First-principles data

| Formula | Symmetry | Functional | Calculated absolute deviation of the optical gap from 4.4 eV [eV] |
|---|---|---|---|
| tetragonal Cs2MgSe4Si | I-42m, #121 | derived from G0W0 with the Bethe-Salpeter equation (from r²SCAN) | 0.31 |